Simulation summary

When monoclinic yttrium chromium oxide (Y7Cr8O24) (space group Cm) is calculated with r2SCAN, the rigidity modulus is 100 GPa and the elastic modulus (E) is 257 GPa.

When rhombohedral intermetallic LiZr6Zn7 (space group R-3) is calculated with r2SCAN, the rigidity modulus is 43 GPa and the elastic modulus (E) is 111 GPa.

We ran r2SCAN+rVV10 on orthorhombic LiOH·H2O (space group C2221) and found that its rigidity modulus is 19 GPa and its elastic modulus (E) is 48 GPa.

When trigonal strontium zirconium nitride (SrZr2N3) (space group P-3m1) is calculated with r2SCAN, the rigidity modulus is 134 GPa and the elastic modulus (E) is 325 GPa.